DFT results

We ran PET-MAD-S 1.6 (machine-learned potential) on a (001)-oriented orthorhombic MoWC surface (No. 18) (film thickness 6.0 Å) and found that its surface energy is 3.40 J/m².
When a (110)-oriented orthorhombic AlCuTi2 surface (No. 47) (film thickness 4.6 Å) is calculated with EAM (force field) (remark: doubtful: the cells may differ in a second way, such as a distortion that only some of them made, so their differences needn't come from the stated change), the surface energy is 1.23 J/m².
We ran rev-vdW-DF2 on the (111) surface of HfRh3 (Pm-3m) (11.2 Å film) (remark: doubtful: it includes the strain energy of another functional's geometry) and found that its surface energy is 2.50 J/m².
We ran revPBE on a (110)-oriented tetragonal TiTaC2 surface (No. 123) (film thickness 10.9 Å) (remark: doubtful: it includes the strain energy of another functional's geometry) and found that its surface energy is 1.47 J/m².
When a (001)-oriented monoclinic Hg3O2Cl2 surface (No. 14) (film thickness 9.6 Å) is calculated with MACE-MPA-0 (machine-learned potential) (remark: doubtful: the cells may differ in a second way, such as a distortion that only some of them made, so their differences needn't come from the stated change), the surface energy is 0.09 J/m².
We ran DFT (r2SCAN) on a (100)-oriented orthorhombic NiPdGe surface (No. 31) (film thickness 5.9 Å) (remark: doubtful: it includes the strain energy of another functional's geometry) and found that its surface energy is 1.44 J/m².
When a (100)-oriented tetragonal Hg3SeTe2 surface (No. 119) (film thickness 9.0 Å) is calculated with PET-OMat-S+D3(BJ) (machine-learned potential), the surface energy is 0.26 J/m².
When a (110)-oriented tetragonal NiPtMnFe3 surface (No. 99) (film thickness 7.2 Å) is calculated with DFT-PBEsol (remark: doubtful), the surface energy is 2.78 J/m².
When a (11-20)-oriented trigonal AlInN2 surface (No. 156) (film thickness 9.9 Å) is calculated with PET-MAD-S 1.6 (machine-learned potential), the surface energy is 1.51 J/m².
When the (100) face of tetragonal Sr2GaTaO6 (strontium gallium tantalate) (No. 87) (film thickness 8.3 Å) is calculated with DFT (r2SCAN), the surface energy is 1.45 J/m².
We ran DFT-PBE on a (010)-oriented orthorhombic NbTa2CN2 surface (No. 38) (film thickness 9.2 Å) and found that its surface energy is 3.13 J/m².
When a (11-20)-oriented hexagonal PdBi surface (No. 194) (film thickness 10.7 Å) is calculated with PW91 (remark: doubtful: it includes the strain energy of another functional's geometry), the surface energy is 0.68 J/m².